First-principles data

near-interface regular Zn–O bond, a-HfO2 on a-In3GaZn2O8, 0.9 Å into the amorphous HfO2 from interface 1, total charge 0, reaction: among the atoms of Zn-O + HF, a step that breaks O-H and Hf-O and forms Zn-O, O-Hf and O-H by hybrid DFT (HSE06) (remark: one path at one site in one model; a more direct path may be much lower; more than one step, with one saddle converged; not checked against measurements) -> E_TS − E(site⁰) − E(HF, gas) 0.57 eV
near-interface regular In–O bond, a-HfO2 on a-InGaZn4O7, 0.7 Å into the amorphous InGaZn4O7 from interface 2, total charge 0, reaction: among the atoms of In-O + HF, a step that breaks Ga-F, Zn-O, Zn-O, Zn-O, O-Hf, Hf-O, Hf-O and O-H and forms Zn-F, Zn-O, Zn-O, O-Hf, O-Hf, Hf-O, Hf-O and O-H by hybrid DFT (HSE06) (remark: one path at one site in one model; a more direct path may be much lower; an end point may not be fully relaxed; may include a change elsewhere in the stack; more than one step, with one saddle converged; not checked against measurements) -> E_TS − E(site⁰) − E(HF, gas) 0.31 eV
near-interface regular Si–O bond, a-HfO2 on a-SiO2, 1.3 Å into the amorphous SiO2 from interface 1, total charge 0, reaction: Si-O + HF → Si-F + H-O by hybrid DFT (HSE06) (remark: one path at one site in one model; an end point may not be fully relaxed; more than one step, with one saddle converged; not checked against measurements) -> E_TS − E(site⁰) − E(HF, gas) 1.44 eV
O vacancy near the SiO2/Si0.75Ge0.25(001) interface, with Si0.75Ge0.25 strained to Si, 0.9 Å into the Si0.75Ge0.25 from interface 1, total charge 0, reaction: Si-Si + HF → Si-F + H-Si by HISS (remark: one path at one site in one model; not checked against measurements) -> E_TS − E(site⁰) − E(HF, gas) 1.00 eV, energy change from the isolated neutral site and gaseous HF to the final state -1.67 eV